We ran r2SCAN on V5WRu2 (I4/mmm) (remark: metallic, and in good metals electrons carry most of the heat) and found that its bulk over shear modulus is 2.50, its longitudinal sound speed is 6.29 km/s, its transverse sound speed is 3.22 km/s, its mean sound speed is 3.60 km/s, its Debye temperature is 450 K and its minimum lattice thermal conductivity is 1.2 W/(m K).
When Zr2CoPt3Si4 (P-4m2) is calculated with r2SCAN, the sizes of spin moments (with spin-orbit coupling, Co) is 0.94 μB.
We ran r2SCAN on LuIrGe (Pnma) and found that its unscreened plasma energy of free electrons is 2.48 eV, its least unscreened plasma energy over polarisations is 1.98 eV, its lowest plasmon is 18.16 eV, its sunlight absorbed by an opaque piece is 53 %, its daylight through a 10 nm film is 30 % and its width of hyperbolic range is 0.00 eV.
When C14H16N2O8Zn (P-1) is calculated with r²SCAN+rVV10, the elastic constant (C24) is -3.0 GPa, the elastic constant (C25) is 1.3 GPa, the elastic constant (C26) is -6.2 GPa, the elastic constant (C34) is -26.2 GPa, the elastic constant (C35) is 13.8 GPa and the elastic constant (C36) is -2.9 GPa.
When Sr8Ni3N8 (C2/m) is calculated with r2SCAN, the nearest neighbours (Ni–N) is 1.74 Å and the nearest neighbours (Sr–N) is 2.54 Å.
When Y8Ag2Ga (C2/m) is calculated with r2SCAN, the states at the Fermi level per eV per atom of its element (Y 4d) is 0.64, the states at the Fermi level per eV per atom of its element (Ag 4d) is 0.040, the states at the Fermi level per eV per atom of its element (Ga 4s) is 0.019 and the states at the Fermi level per eV per atom of its element (Ga 4p) is 0.23.
We ran r2SCAN on TiMnCo2 (P4/mmm) and found that its volume is 12 Å³/atom.
When Ca3Ni4P4 (Immm) is calculated with r2SCAN, the nearest neighbours (Ni–P) is 2.18 Å, the nearest neighbours (Ca–P) is 2.93 Å and the nearest neighbours (Ca–Ni) is 2.97 Å.